Computed values

rev-vdW-DF2 gives the band of the antisymmetric Mo-Cl stretch of Cl bonded to Mo (the lower in wavenumber of 2 such; one mode per cell) at the reacting site after the step O-MoCl4* + SiH4 → O-MoHCl3* + SiH3Cl (earlier: MoCl5 binds at O-H and loses Cl as HCl) on α-cristobalite SiO2(101) with 4.9 single silanols per nm² (1.6 nm² cell) (remark: the product may have lower forms) a mean bond distance of the stretching bonds of 2.318 Å.